Calculated properties

Crystal & System & Method & Remark & Shift of the top interface's electron barrier from the unmodified interface's [eV] \\
\hline
a shorted capacitor of polar (Pca21) Hf0.5Zr0.5O2 (111) between Ru(0001) electrodes & 6 cation planes thick, ordered alloy, hcp Ru strained to fit the film, abrupt single-domain model, polarization counted from cubic fluorite, with Mo in place of the metal of the electrode's first plane at its top interface, polarized toward the top interface & PBEsol on r2SCAN+rVV10 geometries & not checked against measurements & -0.65 \\